Calculated properties

LDA run on YAlN2(11-20) [R3m, No. 160], 5.1 Å film (remark: doubtful: it includes the strain energy of another functional's geometry) finished: specific surface energy = 1.35 J/m²
r2SCAN run on zinc-blende NbN(110), 10.1 Å film finished: specific surface energy = 0.99 J/m²